Computed values

formula & space group & system & functional & remark & result \\
\hline
bare W(110) surface & - & reaction toluidine → C7H8N* + H* (by C-H scission; toluidine = p-toluidine), surface cell area 1.13 nm² & r2SCAN+rVV10 & not checked against measurements & reaction energy (from the separated reactants to the adsorbed products) -4.54 eV \\
gaseous tris(N,N'-diisopropylformamidinato)yttrium (Y(iPr-fmd)3) & - & C atom (bonded to H, 2 N and Y; one of 3 alike), isolated-molecule calculation & HSE06 ΔSCF on r2SCAN+rVV10 geometries & its lab check passed, but lacked some of these elements & core-level C 1s binding energy (from the vacuum level, calibrated to one measured line) 291.63 eV; core-level C 1s binding-energy shift (relative to C bonded to 4 H in gaseous CH4) 0.79 eV \\
InGaZnO4 in the amorphous phase & - & Zn atom (bonded to 5 O; 3.68 Å from the defect) at an O vacancy (charge +2; the missing O was bonded to 2 In and 2 Ga; nearest metals Ga at 2.2 Å, In at 2.3 Å, Ga at 2.3 Å, In at 2.7 Å and Zn at 3.0 Å) & HSE06 on r2SCAN geometries & such values missed their lab check; a learned potential made the glass; includes a lasting rearrangement of the glass & quadrupole coupling C_Q of ⁶⁷Zn 21.3 MHz \\
the reaction COH* → CO* + H* on Ni/Si-terminated NiSi(010) (axes b < a < c) & - & - & r2SCAN+rVV10//rev-vdW-DF2 & the same calculation in rev-vdW-DF2 missed its lab check & activation barrier from the adsorbed reactant 0.48 eV \\
(111) surface of silicon with one H atop every top-layer Si atom & - & etch step (*Si)SiF3 + HF(g) → *SiH + SiF4(g) (HF breaking the last Si-Si back bond; once the site has reacted with 2 HF), 1.15 nm² supercell & transition-state theory on HSE06-D3(BJ)//r2SCAN+rVV10 & r2SCAN+rVV10 missed its lab check on barriers & log10 of the rate of crossing the barrier in s⁻¹ (from the gas at 1 Torr, per free site, 25 °C) -22.2; log10 of the rate of crossing the barrier in s⁻¹ (from the gas at 1 Torr, per free site, 250 °C) -11.6; log10 of the rate of crossing the barrier in s⁻¹ (from the gas at 1 Torr, per free site, 600 °C) -5.8; log10 of the rate constant of crossing the barrier in s⁻¹ (from the adsorbed state, 25 °C) -16.0; log10 of the rate constant of crossing the barrier in s⁻¹ (from the adsorbed state, 250 °C) -4.3 \\
Cu(100) with 5.9×10¹⁴ cm⁻² Cl adsorbed on the terrace & - & etch step *CuCl + *Cl → CuCl2(g) (the Cu is an adatom, and takes Cl from the terrace), 1.01 nm² supercell & r2SCAN+rVV10 & not checked against measurements & reaction energy (to the adsorbed products, before desorption) -0.26 eV \\
amorphous In-Ga-Zn oxide (In:Ga:Zn = 3:1:1) & - & O atom (neighbours Ga at 1.91 Å (which has 4 O), Zn at 2.01 Å (4 O), Zn at 2.02 Å (4 O), In at 2.47 Å (6 O)), defect-free, quenched sample 1, 1 eV broadening, energy scale calibrated to ZnO's measured peak & r2SCAN with a full core hole & such values missed their lab check; a learned potential made the glass & onset of the O K-edge absorption (where the cross-section reaches 0.25 Mb) 532.14 eV; centroid of the O K-edge absorption (over 528 to 548 eV) 538.30 eV; peak energy of the O K-edge absorption (1st of 3 peaks) 534.3 eV; peak energy of the O K-edge absorption (2nd of 3 peaks) 536.0 eV; peak energy of the O K-edge absorption (3rd of 3 peaks) 543.0 eV \\
gas-phase dissociative electron attachment e⁻ + AlMeF2 → AlMeF + F⁻ & - & - & CCSD(T)//ωB97X-D3(BJ) & not checked against measurements & thermochemical threshold energy at 0 K 3.52 eV \\
[Fe(H2O)6]²⁺ + C6H4O2²⁻ = [Fe(C6H4O2)(H2O)4] + 2 H2O (aqueous) & - & ligand, in any protonation state: catecholate & PBE0-D3(BJ)/SMD//B3LYP-D4 with 12 explicit outer waters & the same calculation in ωB97M-V/SMD missed its lab check; the method's mean absolute error on like measurements is 2.2 log units & log10 of the binding constant at 25 °C 15.0 \\
regular Si-O bond near the interface of HfO2/SiO2 on Si0.75Ge0.25(001) strained to Si & - & 0.5 Å into the amorphous SiO2 from interface 1, the upper (001) face of Si0.75Ge0.25 against SiO2, total charge 0, reaction: Si-O + H2O → Si-OH + H-O & r2SCAN+rVV10 & one path at one site in one model; not checked against measurements & forward barrier 2.70 eV \\
Ga2O3 in the amorphous phase & - & O vacancy (charge +1; the missing O was bonded to 3 Ga; nearest metals Ga at 1.7 Å, Ga at 2.1 Å, Ga at 2.4 Å, Ga at 3.2 Å and Ga at 3.4 Å) & DFT-r2SCAN & not checked against measurements; a learned potential made the glass; this form is never the stable one in HSE06 & standard deviation of the whole ESR pattern from In, Ga and H hyperfine splittings 145.1 mT; standard deviation of the whole ESR pattern from In, Ga and H hyperfine splittings (without the nucleus that adds most) 8.6 mT; participation ratio of the spin (as a share of a cell of about 180 atoms) 0.021 \\
dissociative electron attachment to gas-phase CN yielding C⁻ and N & - & parent molecule: cyano radical & B2GP-PLYP-D3(BJ)//ωB97X-D3(BJ) & not checked against measurements & thermochemical threshold energy at 0 K 6.28 eV \\
LiPtAl2 & Fm-3m & r2SCAN structure & r2SCAN + SOC & - & mean Fermi velocity 10.7 ×10⁵ m/s \\
Ru(0001) with a quarter monolayer of atomic oxygen adsorbed at hcp hollows in a (2×2) arrangement & - & surface O atom (bonded to 3 Ru, and to Al of the adsorbate; 0.2 Å above the adsorbate-free surface's top heavy atom) beside intact adsorbed AlHMe2, coverage = 0.99/nm2 & r2SCAN+rVV10 & partly dissociated, with a bond stretched by over 18%; at best metastable, as a reacted form is lower & shortest bond length O-Ru 2.09 Å; longest bond length O-Ru 2.12 Å; bond length O-Al (to the adsorbate) 1.87 Å \\
tetragonal Nb4NiSi & P4/mcc & r2SCAN lattice parameters and atomic positions & PBEsol + Boltzmann transport with a constant relaxation time & the same calculation in r2SCAN missed its lab check on Hall coefficients for a constant mean free path; so anisotropic that a polycrystal's value can lie far from the mean & ordinary weak-field Hall coefficient at 295 K (negative if electron-like) (field along a) 1.61 ×10⁻¹⁰ m³/C; ordinary weak-field Hall coefficient at 295 K (negative if electron-like) (field along c) 3.74 ×10⁻¹⁰ m³/C; ordinary weak-field Hall coefficient at 295 K (negative if electron-like) (averaged over directions) 2.32 ×10⁻¹⁰ m³/C \\
gas-phase dissociative ionization e⁻ + ZnEt(vinyl) → ZnEt + C2H3⁺ + 2 e⁻ & - & - & PBE0-D3(BJ)//ωB97X-D3(BJ) & not checked against measurements & thermochemical threshold energy at 0 K 11.96 eV \\